{"formula": "orthorhombic LaCo2GeN", "sg": "Cmcm", "xc": "PBEsol", "total magnetic moment per atom [μB per atom]": 0.1}
{"formula": "tetragonal LaCu2GaGe", "sg": "P4/nmm", "case": "aluminum-on-gallium substitution, 25% Al", "xc": "HSE06", "near-Fermi-level density of states (DOS, window half-width ≈ 0.4 eV) [states/eV per atom]": 0.328}